Simulation summary

When subsurface interstitial N under the Pt(111) surface (2.1 N atoms/nm², most stable site up to 2.15 Å deep) is calculated with r2SCAN+rVV10 on rescaled rev-vdW-DF2 geometries (remark: the same calculation in rev-vdW-DF2 missed its lab check on pure metals), the N absorption energy E$_{abs}$ referenced to gas-phase NH$_3$ − 3/2 H$_2$ (negative values are exothermic) is 1.73 eV and the energy with respect to surface-adsorbed N is 0.64 eV.
When subsurface interstitial S under the Si-terminated C54-TiSi2(111) surface (axes a < b < c, 1.5 S atoms/nm², most stable site up to 2.15 Å deep) is calculated with RPBE on rescaled rev-vdW-DF2 geometries (remark: the same calculation in rev-vdW-DF2 missed its lab check on pure metals; the clean surface is partly reconstructed; a host atom moved far off its site; metastable, as a structure with a displaced host atom lies lower), the reaction energy for H$_2$S(g) → S(absorbed) + H$_2$(g) (negative if exothermic) is 2.34 eV and the energy with respect to surface-adsorbed S is 3.29 eV.